DFT results

Within LAK, neutral interstitial silicon in hafnium ruthenium silicide (Hf₂RuSi₂) (space group P4/mbm, no. 127) (30 atoms/cell) is found to have a density of states within about 0.4 eV of the Fermi energy of 0.342 states/eV per atom.

RhIn₂ intermetallic (space group P6̄2m, no. 189) was studied in HISS, where its calculated band gap equals 0.00 eV.

The (100) surface of hafnium zirconium oxide (Hf₂ZrO) (space group Pnna, no. 52) (film thickness 8.3 Å) was studied in r²SCAN, where its γ_surf equals 2.60 J/m^2.

The (112̄0) surface of lithium peroxide (space group P6̄m2, no. 187) (film thickness 9.3 Å) was studied in r²SCAN, where its ionisation energy equals 4.08 eV.

Within PET-OMat-S (machine-learned potential), Ti6PtGe2 (space group P-62m) (remark: without LO-TO splitting) is found to have a highest phonon wavenumber at q = 0 (without LO–TO splitting) of 289 1/cm.

Within r2SCAN+D3(BJ)-ATM, WPd6Zn (space group P4/mmm) is found to have a density of states within about 0.4 eV of the Fermi energy of 0.417 states/eV per atom.

Within TASK, the (112̄0) surface of InAl₃BAs₅ (space group R3m, no. 160) (film thickness 7.9 Å) is found to have an E_vac − E_CBM of 3.65 eV.

Within GGA-PBEsol, Cl substituting for Se in Cu2ZnSnSe4 (space group I-42m) (1 in 16) is found to have a calculated gap between the highest occupied and lowest unoccupied levels of 0.000 eV.